{"compound": "a free-standing (0001) film of 7 cation layers cut from wurtzite (P63mc) AlN", "system": "2×2 cell, with 3 × (OH⁻ added on the positive face and H⁺ added on the negative face), doped with 1 Lu for Al per 33 Å² cell, dopants in the middle layers", "method": "r²SCAN+rVV10", "remark": "not checked against measurements", "solution energy (taking up rock-salt LuN and giving off wurtzite AlN) [eV per Lu]": 2.084}